We ran r2SCAN meta-GGA on PbSi₅CGe₅ (space group P3m1, #156) and found that its DOS near E_F (about ±0.4 eV) is 0.141 states/eV per atom.

We ran PBEsol+SOC on PtNi3O6 (space group R3) (remark: not the ground state) and found that its maximum local spin moment is 1.349 Bohr magnetons and its largest magnitude of the atomic orbital moment μ_L is 0.095 Bohr magnetons.

When Pt₃Fe₈Mn (space group Pmmm, #47) is calculated with HSE06 hybrid DFT (remark: not the ground state; doubtful: it relaxed to a cell whose proportions differ from the given one's by over 8%), the calculated VBM–CBM gap is 0.0 eV.

When SnInAg₆ (space group P6̄m2, #187) is calculated with PET-OMAD-S (machine-learned potential), the isotropic shear modulus μ (Hill approximation) is 28.79 GPa, the E_Hill is 78.20 GPa, the c11 is 126.5 GPa, the c12 is 74.62 GPa, the c13 is 71.22 GPa and the c33 is 138.6 GPa.

We ran r²SCAN-L on ordered InSb₀.₅As₀.₅ (space group P6̄m2, #187) (at a pressure of 2 GPa) and found that its DOS near E_F (about ±0.4 eV) is 0.432 states/eV per atom.

When CoTlAgCl₄ (space group I4̄, #82) (↑↑↓) is calculated with GGA-PBEsol, the net magnetization is 0.1 μB per atom.

We ran optPBE-vdW on AlSF (space group P1̄, #2) and found that its calculated lowest direct band-gap energy E_dir is 3.716 eV.

When CuGdMg₂ (space group I4/mmm, #139) is calculated with GGA-PBEsol, the polycrystalline P-wave velocity is 3.644 km s⁻¹, the shear sound speed (polycrystalline) is 1.736 km s⁻¹ and the Debye temperature from elastic constants is 213.9 K.